First-principles data

Ag6ZnGa (P-6m2), at 3 GPa by DFT-r2SCAN (remark: doubtful: the k-mesh, or the interpolation on it, may be too coarse) => density of states within about 0.2 eV of the Fermi level 0.276 states/eV per atom
Ni5Au2Sb (I4/mmm), lattice fixed to that of Ni5Mn2Sb by DFT-r2SCAN => mean distance to the nearest neighbour 2.534 Å, mean distance from the Au site to its 12 nearest neighbours 2.631 Å
X2-Y2SiO5, +1% biaxial strain parallel to (010) by DFT-PBEsol => energy relative to the unstrained cell 1.833 meV/atom, mean in-plane stress, positive in tension 2.458 GPa
Nb5Ge3 (I4/mcm), -0.5% biaxial strain in the (100) plane by DFT-r2SCAN => volume 16.7 Å³ per atom